{"formula": "InGa4AlAs6", "sg": "P3m1", "xc": "SevenNet-l3i5 (machine-learned potential)", "lowest Γ-point phonon frequency excluding acoustic modes (imaginary reported as negative) [1/cm]": 33.36}
{"formula": "3R-CaSi2", "case": "+2.4% biaxial strain in the (0001) plane", "xc": "r2SCAN", "lowest Γ-point phonon frequency excluding acoustic modes (imaginary reported as negative) [1/cm]": 163.7}
{"formula": "BaLaAlO4", "sg": "I4mm", "case": "on the lattice of SrLaAlO4", "xc": "SevenNet-0 (machine-learned potential)", "lowest Γ-point phonon frequency excluding acoustic modes (imaginary reported as negative) [1/cm]": 108.0}
{"formula": "ilmenite MgTiO3", "xc": "MACE-MPA-0 (machine-learned potential)", "lowest Γ-point phonon frequency excluding acoustic modes (imaginary reported as negative) [1/cm]": 211.3}
{"formula": "L12 NbRu3", "sg": "Pm-3m", "case": "at 10 GPa", "xc": "rVV10", "lowest Γ-point phonon frequency excluding acoustic modes (imaginary reported as negative) [1/cm]": 152.0}
{"formula": "TaSbO5", "sg": "I4mm", "xc": "PBE", "lowest Γ-point phonon frequency excluding acoustic modes (imaginary reported as negative) [1/cm]": -151.4}
{"formula": "AgSbSeTe", "sg": "P3m1", "xc": "PBE", "lowest Γ-point phonon frequency excluding acoustic modes (imaginary reported as negative) [1/cm]": 41.84}
{"formula": "Co3Ni2Si10", "sg": "C2/m", "xc": "MACE-MPA-0 (machine-learned potential)", "lowest Γ-point phonon frequency excluding acoustic modes (imaginary reported as negative) [1/cm]": 110.3}
{"formula": "CoAg3Cu2Sn6", "sg": "P-3m1", "xc": "MACE-MPA-0 (machine-learned potential)", "lowest Γ-point phonon frequency excluding acoustic modes (imaginary reported as negative) [1/cm]": 35.07}
{"formula": "MoSeTe", "sg": "R3m", "case": "+2.4% biaxial strain in the (0001) plane, other dimensions held", "xc": "PBE+D3(BJ)", "lowest Γ-point phonon frequency excluding acoustic modes (imaginary reported as negative) [1/cm]": 136.2}
{"formula": "PbBrI", "sg": "F-43m", "case": "at 4 GPa", "xc": "PBEsol", "lowest Γ-point phonon frequency excluding acoustic modes (imaginary reported as negative) [1/cm]": 74.90}
{"formula": "ordered GaTe0.5Se0.5", "case": "sheet", "xc": "MACE-MPA-0 (machine-learned potential)", "lowest Γ-point phonon frequency excluding acoustic modes (imaginary reported as negative) [1/cm]": 47.88}
{"formula": "FeAl", "sg": "Pm-3m", "case": "-1% uniaxial strain along [001]", "xc": "MACE-MPA-0 (machine-learned potential)", "lowest Γ-point phonon frequency excluding acoustic modes (imaginary reported as negative) [1/cm]": 295.5}
{"formula": "ordered CdS0.5Se0.5", "sg": "P-4m2", "xc": "PET-MAD-S 1.6+D3(BJ) (machine-learned potential)", "lowest Γ-point phonon frequency excluding acoustic modes (imaginary reported as negative) [1/cm]": 44.54}
{"formula": "ScIrPd", "sg": "Imma", "xc": "MACE-MPA-0 (machine-learned potential)", "lowest Γ-point phonon frequency excluding acoustic modes (imaginary reported as negative) [1/cm]": -44.54}
{"formula": "Sn2CGe", "sg": "R3m", "xc": "PET-OMat-S (machine-learned potential)", "lowest Γ-point phonon frequency excluding acoustic modes (imaginary reported as negative) [1/cm]": 30.60}
{"formula": "chalcopyrite CuGaTe2", "case": "+0.8% biaxial strain in the (001) plane", "xc": "PBE", "lowest Γ-point phonon frequency excluding acoustic modes (imaginary reported as negative) [1/cm]": 56.22}
{"formula": "ordered Ga0.5Al0.5As", "sg": "P-4m2", "case": "on the lattice of GaAlP2", "xc": "LDA", "lowest Γ-point phonon frequency excluding acoustic modes (imaginary reported as negative) [1/cm]": 56.81}
{"formula": "InB5P6", "sg": "Amm2", "xc": "GFN1-xTB (tight binding)", "lowest Γ-point phonon frequency excluding acoustic modes (imaginary reported as negative) [1/cm]": -359.9}
{"formula": "ordered Cd0.5Zn0.5O", "sg": "P3m1", "xc": "MACE-MPA-0 (machine-learned potential)", "lowest Γ-point phonon frequency excluding acoustic modes (imaginary reported as negative) [1/cm]": 67.37}
{"formula": "ordered In0.5Ga0.5Se", "sg": "R3m", "case": "+1% biaxial strain in the (0001) plane", "xc": "PET-MAD-S 1.6+D3(BJ) (machine-learned potential)", "lowest Γ-point phonon frequency excluding acoustic modes (imaginary reported as negative) [1/cm]": 45.50}
{"formula": "K2NiF4-type Ba2SnO4", "case": "-1.2% biaxial strain in the (001) plane", "xc": "PBE", "lowest Γ-point phonon frequency excluding acoustic modes (imaginary reported as negative) [1/cm]": 87.87}
{"formula": "Ag2CuSn", "sg": "P3m1", "xc": "PBEsol", "lowest Γ-point phonon frequency excluding acoustic modes (imaginary reported as negative) [1/cm]": 49.55}
{"formula": "ordered Mg0.5Zn0.5O", "sg": "Pmc21", "case": "+1% uniaxial strain along [100]", "xc": "rigid-ion Morse (force field)", "lowest Γ-point phonon frequency excluding acoustic modes (imaginary reported as negative) [1/cm]": 99.13}